Calculated properties

vdW-DF-cx gives a Pb-for-Bi substitution (site 3 of 5) in Bi5SbSe6 (P3m1, No. 156) (1 of 15 replaced) (remark: doubtful) a net spin magnetic moment per cell of 0.050 μB and a max. atomic spin moment ms of 0.006 μB.
PBE+D3(BJ) predicts that Ga4Se3S (P3m1, No. 156) has a lattice parameter along the a axis of 3.737 Å and a c of 15.84 Å.
PBEsol predicts that a (010)-oriented TiNbO4 surface (Cmmm, No. 65) (6.7 Å thick film) (remark: doubtful: it includes the strain energy of another functional's geometry) has a surface energy σ of 0.7 J/m^2.
PBE predicts that a neutral Sb vacancy in pyrite-type PtSb2 (Pa-3) (24-atom cell, Sb-rich) has an E_form of 2.4 eV.
PET-OMat-S (machine-learned potential) gives a Bi-for-Se substitution (next to 3 W) in TaWS3Se (P3m1, No. 156) (1 of 6 replaced) (remark: doubtful: it includes the strain energy of another functional's geometry) an energy of substitution of 1.8 eV.
PBE predicts that a Nb-for-Zr substitution (site 1 of 2) in HfZr3O8 (P-4m2, No. 115) (1 of 12 replaced) (remark: doubtful) has a max. atomic spin moment ms of 0.447 μB.
HSE06@PBE predicts that lucabindiite (KAs4O6Cl) has a theoretical maximum bandgap in the neighbourhood of the Fermi energy of 4.380 eV and a theoretical energy separation between the highest filled and lowest empty states of 4.380 eV.
rVV10 gives a (010)-oriented CaHfSi2 surface (Amm2, No. 38) (6.0 Å thick film) (remark: doubtful: it includes the strain energy of another functional's geometry) a surface energy σ of 1.6 J/m^2.